Computed values

vacancy-compensated Mg-doped Pca2₁ Hf₀.₅Zr₀.₅O₂, Mg on 6.25% of cation sites and vacancies on 3.12% of O sites, biaxially strained (0%) (001) film, single Hf₁₅Zr₁₅Mg₂O₆₂ SQS, coherent polarization reversal by exchange of the polar and nonpolar spacer layers; r²SCAN+rVV10 (remark: this method missed its lab check; real films switch at far lower fields); intrinsic coercive field from max. dE/dP along the path, forward switching: 9.0 MV/cm; Ec,int from the path's maximum slope, backward direction: 4.0 MV/cm
vacancy-compensated Ba-doped Pca2₁ Hf₀.₅Zr₀.₅O₂, Ba on 3.12% of cation sites and vacancies on 1.56% of O sites, (111) layer under equibiaxial strain of -2%, one Zr₁₆Hf₁₅BaO₆₃ special quasi-random cell, domain-wall-free switching through Pbcm with oxygen displaced across the cation layers; r²SCAN+rVV10 (remark: this method missed its lab check; real films switch at far lower fields); intrinsic coercive field from max. dE/dP along the path, forward switching: 15.7 MV/cm; Ec,int from the path's maximum slope, backward direction: 17.9 MV/cm
Mg-Sn co-doped wurtzite AlN with 8.33% Mg and 8.33% Sn on the cation sites, σ = 0, Al₄₀Mg₄Sn₄N₄₈ SQS (one configuration), homogeneous P reversal, wurtzite → h-BN-like → inverted wurtzite; r²SCAN (remark: the same calculation in r2SCAN+rVV10 missed its lab check; real films switch at far lower fields); intrinsic coercive field from max. dE/dP along the path, forward switching: 28.7 MV/cm; Ec,int from the path's maximum slope, backward direction: 27.9 MV/cm
C-substituted o-ZrO₂ (Pca2₁, polar) with C on 1.56% of anion sites and compensating vacancies on 1.56% of O sites, stress-free Zr₃₂CO₆₂ supercell, uniform polarization switching through the Pbcm phase, oxygen passing through the cation planes; r²SCAN+rVV10 (remark: this method missed its lab check; real films switch at far lower fields); intrinsic coercive field from max. dE/dP along the path, forward switching: 15.2 MV/cm; Ec,int from the path's maximum slope, backward direction: 15.2 MV/cm
vacancy-compensated La-doped Pca2₁ ZrO₂, La on 6.25% of cation sites and vacancies on 1.56% of O sites, biaxially strained (-2%) (111) film, single Zr₃₀La₂O₆₃ SQS, coherent polarization reversal by exchange of the polar and nonpolar spacer layers; r²SCAN+rVV10 (remark: this method missed its lab check; real films switch at far lower fields); intrinsic coercive field from max. dE/dP along the path, forward switching: 5.9 MV/cm; Ec,int from the path's maximum slope, backward direction: 2.8 MV/cm
polar Pca2₁ ZrO₂ with cation-site fractions of 6.25% Ba and 6.25% W, zero external stress, one special quasi-random Zr₂₈Ba₂W₂O₆₄ cell, domain-wall-free switching with interchange of the spacer and polar layers; PBEsol (remark: the same calculation in r2SCAN+rVV10 missed its lab check; real films switch at far lower fields); intrinsic coercive field from max. dE/dP along the path, forward switching: 6.4 MV/cm; Ec,int from the path's maximum slope, backward direction: 7.6 MV/cm
vacancy-compensated Be-doped Pca2₁ Hf₀.₅Zr₀.₅O₂, Be on 3.12% of cation sites and vacancies on 1.56% of O sites, (001) epitaxial film, biaxial strain of 0%, alloy modelled by one Zr₁₆Hf₁₅BeO₆₃ SQS, spatially uniform switching via a tetragonal structure; r²SCAN (remark: the same calculation in r2SCAN+rVV10 missed its lab check; the tetragonal structure is distorted; real films switch at far lower fields); intrinsic coercive field from max. dE/dP along the path, forward switching: 12.2 MV/cm; Ec,int from the path's maximum slope, backward direction: 9.3 MV/cm
vacancy-compensated Sc-doped Pca2₁ HfO₂, Sc on 12.5% of cation sites and vacancies on 3.12% of O sites, (001) layer under equibiaxial strain of +2%, one Hf₂₈Sc₄O₆₂ special quasi-random cell, domain-wall-free switching through Pbcm with oxygen displaced across the cation layers; r²SCAN+rVV10 (remark: this method missed its lab check; includes an atom's hop to another site; real films switch at far lower fields); intrinsic coercive field from max. dE/dP along the path, forward switching: 16.3 MV/cm; Ec,int from the path's maximum slope, backward direction: 17.1 MV/cm
vacancy-compensated Ho-doped Pca2₁ HfO₂, Ho on 6.25% of cation sites and vacancies on 1.56% of O sites, zero stress, one Hf₃₀Ho₂O₆₃ SQS supercell, coherent switching path through the t-phase; r²SCAN+rVV10 (remark: this method missed its lab check; the tetragonal structure is distorted; real films switch at far lower fields); intrinsic coercive field from max. dE/dP along the path, forward switching: 16.6 MV/cm; Ec,int from the path's maximum slope, backward direction: 12.9 MV/cm
polar orthorhombic ZrO₂ (space group Pca2_1) with 6.25% of the cations replaced by Sc and 3.12% of the anions replaced by H, zero external stress, one special quasi-random Zr₃₀Sc₂O₆₂H₂ cell, domain-wall-free switching with interchange of the spacer and polar layers; r²SCAN (remark: the same calculation in r2SCAN+rVV10 missed its lab check; another path to the same state is lower; real films switch at far lower fields); intrinsic coercive field from max. dE/dP along the path, forward switching: 15.2 MV/cm; Ec,int from the path's maximum slope, backward direction: 10.9 MV/cm
Pca2₁ ZrO₂ with an uncompensated oxygen-vacancy concentration of 1.56% of the O sublattice, (001) film, -2% biaxial, Zr₃₂O₆₃ cell, coherent reversal (tetragonal pathway); LDA (remark: the same calculation in r2SCAN+rVV10 missed its lab check; real films switch at far lower fields); intrinsic coercive field from max. dE/dP along the path, forward switching: 10.6 MV/cm; Ec,int from the path's maximum slope, backward direction: 10.6 MV/cm
o-ZrO₂ (Pca2₁, polar), -2% biaxially strained (101) film, homogeneous polarization reversal along the T-phase path; LDA (remark: the same calculation in r2SCAN+rVV10 missed its lab check; real films switch at far lower fields); intrinsic coercive field from max. dE/dP along the path, forward switching: 10.2 MV/cm; Ec,int from the path's maximum slope, backward direction: 10.2 MV/cm